{"compound": "bare Ir(111) surface", "system": "loss peak (mostly the Si-H stretch of SiH bonded to Cl and two Ir) in the infrared difference spectrum (after less before, reacting groups only, field normal to the surface, 20 cm-1 line width) of the step SiH2Cl* → SiH2* + Cl* (earlier: SiH2Cl2 dissociates at its bond to Cl), cell area 1.0 nm²", "method": "r2SCAN+rVV10", "remark": "such values missed their lab check in r2SCAN+rVV10; one H had left the Si atom beforehand, which the equation doesn't show; the product may have lower forms", "harmonic frequency [1/cm]": 2227}
{"compound": "fluorinated m-HfO2(-111) at a coverage of 18.3 F atoms nm⁻²", "system": "Cl atom (bonded to Ti, and to Hf of the surface) of intact adsorbed TiCl4, areal coverage of 0.76 per square nanometer", "method": "HSE06 ΔSCF on r2SCAN+rVV10 geometries", "remark": "not checked against measurements; the surface is metastable, as it has a lower form; partly dissociated, with a bond stretched by over 18%; a bond of the surface opens", "chemical shift ΔEb of the chlorine 2p3/2 binding energy relative to chlorine bonded to titanium in TiCl4 vapour [eV]": -0.61}